Mn at the (10-12)[1-210] symmetric tilt grain boundary in hcp Ru, substituting for Ru, 5.84 solute atoms per nm² by r²SCAN => minimum Mn-Ru distance 2.49 Å, closest Mn-Mn approach 2.70 Å, QTAIM (Bader) atomic charge of the Mn solute 0.64 e, grain boundary expansion relative to the clean boundary, measured along the boundary normal -0.12 Å